| Crystal | Symmetry | Method | Remark | Formation energy from the elements [eV/atom] |
|---|---|---|---|---|
| ordered Ti$_{1.5}$Hf$_{0.5}$AlC | P3m1, no. 156 | PET-OMat-S (machine-learned potential) | - | -0.7 |
| K2Rb2SeTe | R3m | AM05 | doubtful: it includes the strain energy of another functional's geometry | -1.0 |
| InCdBiBr$_{6}$ | P312, no. 149 | PET-OMAD-S (machine-learned potential) | - | -0.9 |
| Mg$_{2}$PbGeP$_{2}$As$_{2}$ | C2, no. 5 | PBEsol | - | -0.2 |
| TaNbCr4C4N2 | Imm2 | rMS-RPBEl | - | -0.1 |
| Cs$_{2}$H$_{6}$GeO$_{6}$ | R$\bar{3}$, no. 148 | r2SCAN | - | -1.4 |
| delafossite PdCoO2 | R-3m | PBEsol | - | -0.9 |
| Pb$_{2}$MnO$_{3}$ | Immm, no. 71 | PBEsol | not the ground state | -1.1 |
| BaRaSr$_{4}$S$_{6}$ | C2/m, no. 12 | HSE06 | - | -2.3 |
| YSc2InN4 | Pmmm | PBEsol | - | -1.4 |
| Ag2YLiP2 | P-3m1 | HSE06 | - | -0.7 |
| FeGa2Al6 | P-62m | r2SCAN | - | -0.1 |
| Cs$_{2}$NaTa$_{3}$O$_{9}$ | P$\bar{3}$m1, no. 164 | r2SCAN | - | -2.7 |
| antiperovskite Co$_{3}$CuN | - | PET-OMat-S (machine-learned potential) | - | 0.0 |
| Mo$_{3}$Cu$_{2}$Al$_{3}$ | P3m1, no. 156 | PET-OMat-S (machine-learned potential) | - | 0.0 |
| Sr$_{4}$PbTe$_{5}$ | I4/mmm, no. 139 | optB88-vdW | doubtful: it includes the strain energy of another functional's geometry | -1.6 |